| Formula | Space group | Case | Theory | Unit-cell edge length a [Å] | Cell length b [Å] | Unit cell dimension c [Å] | Calculated density [g cm⁻³] | Average nearest-neighbor distance ⟨d_NN⟩ [Å] | Distance from tellurium to the closest atom in its first coordination shell [Å] |
|---|---|---|---|---|---|---|---|---|---|
| monoclinic ordered Sc₂Te₀.₇₅Se₂.₂₅ | C2, No. 5 | biaxially strained by +4.5% in the (010) plane | HSE06 | 11.61 | 7.667 | 13.52 | 4.421 | 2.719 | 2.874 |